Relaxed structures from a DFT study of NH2 on Te's site in free-standing monolayer 2H-MoTe2

They can include metastable forms and reference structures, such as a clean host or a free molecule. Learned potentials proposed many of the starting structures, and made any amorphous part.

A slab (H2Mo36NTe71, charge -1, net moment 2 μB), relaxed in r2SCAN+rVV10:
110
Lattice="21.2375 0 0 -10.6187 18.3922 0 0 0 20" pbc="T T F"
Te 0.074 1.879 7.94
Te -0.012 8.278 8.243
Te 3.553 2.018 8.264
Te 14.15 2.046 8.342
Te 17.717 2.079 8.326
Te 1.734 5.09 8.32
Te 5.291 5.096 8.336
Te 15.922 5.115 8.34
Te -3.535 8.197 8.339
Te -7.06 14.269 8.347
Te 10.626 14.263 8.331
Te -8.801 17.283 8.263
Te -5.282 17.346 8.316
Te 8.853 17.323 8.271
Te 5.311 17.373 8.318
Te 7.07 2.04 8.362
Te 10.612 2.046 8.37
Te -1.773 5.073 8.375
Te 8.841 5.1 8.375
Te 12.388 5.101 8.388
Te 3.513 8.171 8.36
Te 7.064 8.157 8.381
Te 10.617 8.156 8.38
Te 14.169 8.17 8.388
Te -5.305 11.239 8.36
Te 5.307 11.23 8.362
Te 8.846 11.214 8.372
Te 12.393 11.215 8.374
Te -1.775 11.266 8.373
Te 1.776 11.268 8.363
Te -3.528 14.308 8.357
Te 0.005 14.322 8.355
Te 3.544 14.314 8.357
Te 7.079 14.287 8.354
Te -1.761 17.374 8.359
Te 1.775 17.382 8.37
H 0.093 3.814 9.9
Mo 0.057 0.036 9.977
Mo -1.436 2.776 9.99
Mo 1.628 2.844 9.996
Mo 14.189 0.011 10.142
Mo 5.249 3.05 10.123
Mo 15.893 3.088 10.132
Mo 3.522 6.094 10.118
Mo 17.643 6.181 10.133
Mo 0.007 6.357 10.086
Mo -1.748 9.199 10.142
Mo 1.726 9.209 10.139
Mo -5.309 15.329 10.138
Mo 5.319 15.344 10.136
Mo 8.88 15.323 10.113
Mo 12.392 15.3 10.115
Mo -7.079 18.37 10.071
Mo -3.554 18.38 10.141
Mo 7.114 18.376 10.074
Mo 10.613 0.007 10.161
Mo 12.389 3.04 10.166
Mo 8.834 3.058 10.164
Mo 7.05 6.098 10.159
Mo 10.606 6.119 10.175
Mo 14.171 6.12 10.168
Mo -5.282 9.217 10.164
Mo 5.285 9.189 10.158
Mo 8.844 9.175 10.171
Mo 12.384 9.182 10.173
Mo 7.077 12.249 10.157
Mo 10.619 12.249 10.155
Mo -7.071 12.25 10.16
Mo -3.554 12.28 10.159
Mo 0.006 12.292 10.154
Mo 3.555 12.275 10.156
Mo -1.763 15.335 10.155
Mo 1.774 15.331 10.154
N 0.095 1.825 11.044
Te 17.851 2.068 11.819
Te -1.71 4.97 11.765
Te 1.674 4.981 11.815
Te 8.932 17.436 11.844
Te 3.414 2.01 11.877
Te 7.025 2.037 11.927
Te 5.25 5.076 11.936
Te 3.491 8.135 11.919
Te 7.051 8.151 11.948
Te -1.77 11.25 11.932
Te 1.774 11.251 11.937
Te -7.084 14.312 11.932
Te -3.544 14.322 11.946
Te 3.56 14.325 11.942
Te 7.103 14.326 11.92
Te 10.625 14.31 11.929
Te -8.879 17.402 11.854
Te -5.344 17.378 11.918
Te -1.781 17.378 11.947
Te 1.793 17.384 11.937
Te 5.372 17.401 11.915
Te 10.609 2.04 11.961
Te 14.188 2.039 11.955
Te 8.825 5.095 11.961
Te 12.396 5.094 11.955
Te 15.957 5.095 11.953
Te -3.512 8.171 11.956
Te -0.009 8.218 12
Te 10.615 8.159 11.969
Te 14.18 8.169 11.952
Te -5.303 11.245 11.964
Te 5.305 11.233 11.954
Te 8.846 11.231 11.953
Te 12.39 11.234 11.955
Te 0.006 14.322 11.955
H 0.118 1.822 12.06

A slab (H2Mo36NTe71, charge -1, net moment 2 μB), relaxed in rev-vdW-DF2:
110
Lattice="21.2289 0 0 -10.6145 18.3848 0 0 0 20" pbc="T T F"
Te 0.064 1.899 7.916
Te 3.546 2.022 8.242
Te -0.009 8.261 8.208
Te -8.807 17.288 8.241
Te 8.849 17.323 8.245
Te 7.066 2.038 8.332
Te 10.609 2.045 8.34
Te 14.15 2.047 8.315
Te 17.712 2.08 8.297
Te -1.77 5.079 8.338
Te 1.737 5.091 8.287
Te 5.291 5.093 8.306
Te 8.838 5.098 8.345
Te 15.915 5.114 8.302
Te -3.53 8.183 8.31
Te 3.512 8.166 8.331
Te 7.062 8.154 8.35
Te 10.614 8.154 8.347
Te -5.302 11.228 8.331
Te 5.305 11.226 8.331
Te 8.842 11.212 8.342
Te 12.388 11.212 8.343
Te -1.773 11.253 8.343
Te 1.774 11.257 8.334
Te -7.06 14.266 8.319
Te -3.528 14.3 8.327
Te 0.005 14.313 8.323
Te 3.542 14.307 8.327
Te 7.077 14.284 8.325
Te 10.621 14.262 8.301
Te -5.284 17.341 8.287
Te -1.762 17.366 8.33
Te 1.774 17.373 8.339
Te 5.309 17.368 8.289
Te 12.382 5.099 8.353
Te 14.163 8.163 8.357
H 0.075 3.863 9.904
Mo 0.046 0.059 9.97
Mo -1.443 2.794 9.982
Mo 1.614 2.851 9.987
Mo 10.61 0.006 10.145
Mo 14.182 0.01 10.127
Mo 5.251 3.05 10.11
Mo 8.83 3.055 10.149
Mo 15.896 3.094 10.118
Mo 3.523 6.091 10.105
Mo 7.049 6.097 10.144
Mo 17.636 6.161 10.116
Mo 0.01 6.344 10.072
Mo -5.275 9.202 10.148
Mo -1.739 9.181 10.126
Mo 1.718 9.196 10.123
Mo 5.283 9.187 10.143
Mo -7.069 12.245 10.145
Mo 7.073 12.246 10.142
Mo 10.616 12.247 10.14
Mo -3.552 12.269 10.143
Mo 0.005 12.284 10.139
Mo 3.554 12.267 10.14
Mo -5.308 15.323 10.124
Mo -1.762 15.325 10.14
Mo 1.772 15.323 10.139
Mo 5.317 15.339 10.122
Mo 8.876 15.322 10.1
Mo 12.384 15.299 10.103
Mo -7.079 18.366 10.06
Mo -3.554 18.372 10.127
Mo 7.109 18.374 10.061
Mo 12.386 3.042 10.15
Mo 10.605 6.118 10.159
Mo 14.165 6.112 10.151
Mo 8.843 9.172 10.155
Mo 12.379 9.178 10.157
N 0.081 1.845 11.057
Te 17.844 2.07 11.822
Te -1.707 4.977 11.776
Te 1.68 4.985 11.823
Te 8.925 17.434 11.849
Te 3.41 2.016 11.877
Te 7.024 2.035 11.929
Te 5.252 5.076 11.938
Te 3.491 8.132 11.92
Te 7.049 8.15 11.948
Te 14.174 8.161 11.95
Te -1.768 11.237 11.93
Te 1.772 11.24 11.935
Te -7.083 14.307 11.933
Te -3.543 14.313 11.945
Te 3.557 14.317 11.942
Te 7.099 14.323 11.921
Te 10.619 14.306 11.931
Te -8.883 17.403 11.855
Te -5.344 17.372 11.92
Te -1.78 17.369 11.946
Te 1.791 17.375 11.937
Te 5.368 17.395 11.917
Te 10.607 2.039 11.96
Te 14.186 2.04 11.951
Te 8.824 5.093 11.96
Te 12.391 5.092 11.956
Te 15.95 5.095 11.958
Te -3.507 8.155 11.952
Te -0.007 8.202 12.004
Te 10.612 8.157 11.969
Te -5.3 11.234 11.962
Te 5.303 11.229 11.955
Te 8.843 11.228 11.952
Te 12.385 11.229 11.955
Te 0.005 14.312 11.956
H 0.11 1.836 12.084

A slab (H2Mo36NTe71, charge -2, net moment 3 μB), relaxed in rev-vdW-DF2:
110
Lattice="21.2289 0 0 -10.6145 18.3848 0 0 0 20" pbc="T T F"
Te 0.001 1.875 7.878
Te 0.001 8.248 8.209
Te -8.824 17.304 8.241
Te 8.824 17.305 8.241
Te 7.087 2.036 8.313
Te 10.614 2.04 8.346
Te 14.143 2.037 8.314
Te 3.55 2.055 8.277
Te 17.68 2.058 8.28
Te -1.771 5.069 8.326
Te 1.772 5.069 8.325
Te 5.309 5.105 8.31
Te 15.918 5.105 8.307
Te -3.524 8.179 8.312
Te 3.524 8.182 8.31
Te -5.303 11.228 8.335
Te -1.773 11.248 8.343
Te 1.774 11.249 8.343
Te 5.303 11.229 8.335
Te 8.84 11.213 8.35
Te -7.066 14.276 8.323
Te -3.533 14.3 8.329
Te 0 14.307 8.324
Te 3.534 14.301 8.329
Te 7.066 14.277 8.324
Te 10.614 14.266 8.308
Te -5.291 17.353 8.289
Te -1.767 17.363 8.339
Te 1.768 17.364 8.341
Te 5.292 17.354 8.29
Te 8.843 5.096 8.358
Te 12.385 5.096 8.359
Te 7.063 8.162 8.361
Te 10.614 8.153 8.352
Te 14.166 8.161 8.36
Te 12.388 11.212 8.351
H 0.002 3.839 9.89
Mo 0.001 0.06 9.966
Mo -1.494 2.772 9.97
Mo 1.498 2.772 9.97
Mo 7.059 0.002 10.128
Mo 10.614 -0.001 10.148
Mo 14.172 0.004 10.129
Mo 5.338 3.069 10.115
Mo 15.89 3.075 10.116
Mo 3.578 6.158 10.114
Mo 17.647 6.153 10.114
Mo 0 6.334 10.066
Mo -5.271 9.199 10.149
Mo -1.733 9.178 10.125
Mo 1.734 9.179 10.125
Mo 5.271 9.199 10.149
Mo 10.614 12.249 10.144
Mo -7.068 12.25 10.146
Mo -3.551 12.267 10.144
Mo 0 12.28 10.14
Mo 3.552 12.268 10.144
Mo 7.068 12.251 10.147
Mo -5.309 15.328 10.124
Mo -1.763 15.316 10.141
Mo 1.764 15.316 10.142
Mo 5.309 15.33 10.125
Mo 8.855 15.311 10.104
Mo 12.375 15.31 10.103
Mo -7.089 18.361 10.057
Mo 7.089 18.362 10.058
Mo 8.834 3.036 10.154
Mo 12.395 3.036 10.154
Mo 7.06 6.11 10.153
Mo 10.613 6.12 10.164
Mo 14.169 6.109 10.153
Mo 8.848 9.176 10.161
Mo 12.38 9.174 10.16
N 0.002 1.823 11.093
Te 3.407 2.048 11.829
Te 17.823 2.051 11.828
Te -1.705 4.961 11.773
Te 1.706 4.96 11.773
Te -8.901 17.421 11.849
Te 8.902 17.423 11.849
Te 5.27 5.084 11.948
Te -3.499 8.149 11.949
Te -1.769 11.23 11.93
Te 1.769 11.231 11.931
Te -7.088 14.318 11.93
Te -3.548 14.312 11.945
Te 3.549 14.313 11.946
Te 7.088 14.319 11.93
Te 10.615 14.312 11.93
Te -5.355 17.384 11.916
Te -1.786 17.365 11.941
Te 1.786 17.366 11.94
Te 5.356 17.385 11.918
Te 7.044 2.029 11.955
Te 10.614 2.033 11.962
Te 14.185 2.03 11.955
Te 8.831 5.089 11.959
Te 12.397 5.089 11.958
Te 15.957 5.085 11.952
Te 0.001 8.184 12
Te 3.499 8.151 11.951
Te 7.05 8.159 11.95
Te 10.614 8.156 11.974
Te 14.179 8.159 11.95
Te -5.3 11.234 11.961
Te 5.3 11.234 11.961
Te 8.842 11.231 11.955
Te 12.387 11.231 11.953
Te 0 14.305 11.958
H 0.002 1.811 12.122
